First-principles data

Pt7SbS8 in #1, far pair
functional: LDA
remark: doubtful: it includes the strain energy of another functional's geometry
energy of the pair relative to the two isolated defects: 0.534 eV

intermetallic V2MoFe(110) surface in #225, 6.2 Å film
functional: r²SCAN
D(E) averaged from about 0.2 eV below to about 0.2 eV above EF: 0.963 states/eV per atom

SrRuAgP (strontium ruthenium silver phosphide) in #129
functional: r²SCAN
formation energy per atom: -0.71 eV per atom

Heusler MnCo2Si in Fm-3m, Ir substituting for Co, 1 in 16
functional: PBEsol+DMFT
largest paramagnetic-state d-shell local moment at long times: 3.336 μB
highest instantaneous on-site magnetic moment of the d electrons: 3.530 μB

Y2RuCoSi2 in P-4m2, neutral Co-on-Y antisite, 24-atom cell
functional: r²SCAN
D(E) averaged from about 0.4 eV below to about 0.4 eV above EF: 0.507 states/eV per atom
spin polarization near EF: -2.30 %
cell spin magnetic moment: 2.052 μB
max. atomic spin moment ms: 2.060 μB

intermetallic Nb3V4Sn2(11-20) surface in #164, 9.0 Å film
functional: SG4
D(E) averaged from about 0.2 eV below to about 0.2 eV above EF: 1.208 states/eV per atom

intermetallic CoRuAg3Cu3 in #10
functional: HSE12
theoretical E_gap: 0.00 eV

LaAu4 in I4/mmm
functional: PBEsol
minimum optical phonon frequency ω_min at the Γ point (imaginary modes negative): 14.62 cm⁻¹

Hf3Zr3CN5 in Pmm2, neutral O interstitial, 24-atom cell, from the pure elements
functional: HSE06
remark: doubtful: it includes the strain energy of another functional's geometry
formation energy: -0.03 eV

KFeTi2O6 (potassium iron titanium oxide) in #15, substitutional N impurity at the O site (site 3 of 3), 1 in 24
functional: r²SCAN
remark: not the ground state
unit-cell parameter a: 9.228 Å
lattice constant b: 11.52 Å
lattice parameter c: 6.213 Å
avg. dopant–NN distance (2 neighbors): 1.794 Å
relative change in volume per atom: -0.128 %

K2BaCd2Te4 in C2/m, (010) surface, 9.2 Å film
functional: HISS
theoretical direct band gap: 1.679 eV

Ti2ZnN MAX phase, substitutional Ir impurity at the Zn site, 1 in 8
functional: HSE12s
D(E) averaged from about 0.4 eV below to about 0.4 eV above EF: 0.381 states/eV per atom

Mn2IrSi (manganese iridium silicide) in #216, (110) slab, 4.1 Å film
functional: HISS
theoretical E_gap: 0.00 eV

Zn6S2TeSe3 in #1
functional: PBEsol
conduction-band effective mass: 0.11 m₀

Cu6TaVTe8 in P-4m2, neutral Cu vacancy (site 1 of 3), 32-atom cell, from the pure elements
functional: r2SCAN+D3(BJ)-ATM
formation energy: 1.01 eV

intermetallic Ti2Ni in #227, substitutional In impurity at the Ti site (6-fold site), 1 in 16
functional: LDA
D(E) averaged from about 0.4 eV below to about 0.4 eV above EF: 1.411 states/eV per atom